Simulation summary

Calculations on O interstitial migration in NbC (space group #225) (at rest O takes a site of C and pushes that atom out, at the highest saddle for diffusion in three dimensions, O next to 4 C and 3 Nb) with r²SCAN yield a vibrational energy ħω of O in the fixed host (lower of two modes across the path) of 76 meV and a vibrational energy ħω of O in the fixed host (higher of two modes across the path) of 76 meV.
Calculations on the second intermediate in the aqueous cleavage of the Si-O bond of Si(CH3)(OH)2-OSi(OH)3 (a cluster model of a low-k organosilicate) by HF with HCl (3 further explicit waters, etchant at 1 mol/L, its parts already together, associative path; at this point: adduct) with ωB97M-V/SMD//B3LYP-D4 yield a Si-O Wiberg bond order (bond to the leaving group) of 0.35, an intrinsic atomic orbital charge on the central Si of 1.85 e, an intrinsic atomic orbital charge on the leaving O of -0.87 e and a Si-F Wiberg bond order (new bond) of 0.54.
With rev-vdW-DF2, we obtain for surface-bound CH₃CCHCCH₂ on aluminum-terminated NiAl(100) a shortest bond from adsorbate C to surface Al of 2.04 Å and a longest C-C bond length within the adsorbate of 1.54 Å.
Calculations on the band of the O-H stretch of hydrogen-bonded OH bonded to two Al (one mode per cell) at the reacting site before the step O-H* + O-SiMe2(NMe2)* → (O)2SiMe2* + HNMe2 (earlier: SiMe2(NMe2)2 binds at O-H and loses NMe2 as HNMe2) on hydroxylated α-Al2O3(0001), with 15.3 bridging OH per nm² (1.4 nm² cell) with r²SCAN+rVV10 (remark: such values missed their lab check in r2SCAN+rVV10) yield a harmonic wavenumber of 3156 cm-1 and a harmonic wavenumber with D in place of H of 2305 cm-1.
With harmonic transition-state theory on optB88-vdW//rev-vdW-DF2, we obtain for AlH₂–acetylacetonate bond scission, AlH₂(acac)* → AlH₂* + acac*, on the aluminum-terminated Ni₂Al₃(101̄1) surface (acac: acetylacetonate) (remark: the same calculation in rev-vdW-DF2 missed its lab check on barriers; the saddle has no imaginary mode on a rigid slab; the barrier may be far too high, as the path may not begin at the reactant's lowest pose) a log10 of the backward rate constant in s⁻¹ (300 °C, per site at unit coverages) of 8.9 and a log10 of the reaction probability per collision from the gas (300 °C) of 0.0.
With rev-vdW-DF2, we obtain for an ordered monolayer of the silanetriol C11H26O4Si (O-H* + R-Si(OH)3 → O-Si(OH)2R* + H2O, R = 11-hydroxyundecyl) on hexagonal 4H-SiC(0001) with one OH per top-layer Si (4.88 molecules per nm², 2 per cell) (remark: this kind of calculation missed its lab check; on the hexagonally stacked one of this polytype's two terraces; such tilts were far too large; the silanes aren't cross-linked) a mean tilt of the tails from the surface normal of 20.5 degrees.
With r²SCAN ΔSCF on r²SCAN+rVV10 geometries, we obtain for a C atom (bonded to O, and to O and Zn of the surface) of intact adsorbed CO on hydroxylated (0001) surface of wurtzite ZnO with 5.6 bridging OH groups per nm² (coverage 0.92 per nm²) (remark: not checked against measurements; the slab has an unscreened polarization field; a bond of the surface opens) a core-level C 1s binding-energy shift (relative to C bonded to O in gaseous CO) of -6.35 eV, an initial-state part of the C 1s shift (relative to C bonded to O in gaseous CO) of -1.60 eV and a final-state (screening) part of the C 1s shift (relative to C bonded to O in gaseous CO) of -4.75 eV.
With PBEsol on HSE06 geometries, we obtain for the Mn_{Ga}-Zn_{Ga} complex in GaN (charge 0, spin 3/2, about Cs symmetry, nucleus: Zn with 4 N at 2.00 to 2.13 Å, part of the defect, 3.2 Å from the atom with the most spin) a quadrupole coupling eQVzz/h of ⁶⁷Zn of 22.9 MHz and a net spin on the atom (in its Voronoi cell) of 0.004 electrons.
Calculations on an O atom (in C2H5O; bonded to C, and to Ti of the surface; accepting an H bond from O) of the adsorbed product of the step OH* + EtOH → OEt* + H2O on TiO₂(001) (anatase, hydroxylated, terminal OH at 4.7 nm⁻²) (coverage 0.78 per nm²) with r²SCAN on r²SCAN+rVV10 geometries (remark: the real surface's full reconstruction is left out; the product may have lower forms) yield a Bader charge of O (ground state) of -1.13 e, a Bader charge of O (with the core hole, counting its charge) of -0.69 e and an adsorbate's gain of Bader electrons with the core hole (which overstates the charge transfer) of 0.38.
Calculations on a freestanding GaN thin film with (101̄0) orientation and 6 cation layers derived from the wurtzite structure (P63mc) (2×1 cell, bare, doped with 1 Y for Ga per 33 Å² cell, dopants in the outermost cation layer) with LDA on r²SCAN+rVV10 geometries (remark: the same calculation in r2SCAN+rVV10 missed its lab check) yield a segregation energy from the film's middle (negative if favorable) of -1.036 eV per Y.
With r²SCAN, we obtain for an O atom (of a hydroxyl; neighbours Zn at 2.02 Å (which has 4 O), Zn at 2.08 Å (4 O), In at 2.46 Å (5 O); H at 0.989 Å; 0.99 Å from the defect) at interstitial H (charge +1; as a hydroxyl; nearest metals Zn at 2.2 Å, Zn at 2.4 Å, Ga at 2.4 Å, In at 2.7 Å and Zn at 2.8 Å) in amorphous multicomponent oxide with In, Ga and Zn cations in a mole ratio of 1:3:6 (remark: not checked against measurements; a learned potential made the glass; without the cell's charged background, about 0.2 eV higher per unit of positive charge; with the core hole its sign may differ) an initial-state O 1s binding-energy shift (relative to its element's mean in the defect-free film) of 0.97 eV and an initial-state O 1s binding-energy shift (relative to the same atom without the defect) of 0.98 eV.
Calculations on the reaction Te-O + NH3 → Te-NH2 + H-O of one molecule with one Te-O bond in amorphous TeO₂ network (at one 1.95 Å bond picked for a low transition state, with the attacked Te bonded to 4 O, and the leaving O to 2 Te at an angle of 134° to the bond) with PBE0-D3(BJ) on r²SCAN+rVV10 geometries (remark: a learned potential made the glass) yield a computed gap of the cell at Γ (before the molecule comes) of 4.68 eV, a computed gap of the cell at Γ (with the molecule beside it, before it reacts) of 4.59 eV and a computed gap of the cell at Γ (in the product) of 4.46 eV.
With transition-state theory on HSE06-D3(BJ)//r²SCAN+rVV10 with a ωB97M-V cluster correction, we obtain for the etch step (*N)2SiF2 + H2O(g) → (*N)SiF2(OH) + *NH (H2O breaking the Si-N back bond; once the site has reacted with 1 HF; the site also has a dative bond to *NH2) on β-Si3N4(0001) with 6.0 F and 6.0 NH per nm² (1.50 nm² cell) (remark: r2SCAN+rVV10 missed its lab check on barriers; a higher saddle may lie on the way; a lower path may exist) a log10 of the rate of crossing the barrier in s⁻¹ (from the gas at 1 Torr, per free site, 25 °C) of -13.6, a log10 of the rate of crossing the barrier in s⁻¹ (from the gas at 1 Torr, per free site, 250 °C) of -7.2, a log10 of the rate of crossing the barrier in s⁻¹ (from the gas at 1 Torr, per free site, 600 °C) of -3.8, a log10 of the rate constant of crossing the barrier in s⁻¹ (from the adsorbed state, 25 °C) of -9.4, a log10 of the rate constant of crossing the barrier in s⁻¹ (from the adsorbed state, 250 °C) of -0.9 and a log10 of the rate constant of crossing the barrier in s⁻¹ (from the adsorbed state, 600 °C) of 3.6.
With r²SCAN+rVV10//rev-vdW-DF2, we obtain for BH₂* on Ir(211) at an acac precoverage of 1.6 nm⁻² (1.82 nm² cell, acac: acetylacetonate) (remark: the same calculation in rev-vdW-DF2 missed its lab check on clean surfaces; the layer rearranges into a lower form than its reference; an adsorbed state may be short-lived; the search may have missed a lower arrangement of the layer) a formation energy (against BH3(g) and H2(g)) of -2.69 eV.
With r²SCAN+rVV10 with HSE06 band edges, we obtain for interstitial Mn in 1T-HfS2 (space group P-3m1) (in the growth that favours it most, with chemical potentials relative to the elements of -0.48 eV for Mn) (remark: a lower state may be missing; not checked against measurements) a formation energy with Fermi level at valence band top (charge +2) of -3.08 eV, a formation energy with Fermi level at valence band top (charge +1) of -1.40 eV and a formation energy with Fermi level in mid gap of -1.23 eV.
Calculations on one impact of a neutral 25 eV He atom on bare W(100) (incident along the normal, on a line that passes 0.93 Å from W at the top and 1.44 Å from W 1.5 Å below the top, slab at 0 K) with r²SCAN molecular dynamics (remark: one trajectory, not a mean) yield a kinetic energy of the atoms that stay (at the run's end, after 422 fs) of 6.13 eV, a gain in potential energy (at the run's end, after 422 fs) of 14.10 eV and an energy carried off by the damping that stands for the surrounding solid (at the run's end, after 422 fs) of 4.99 eV.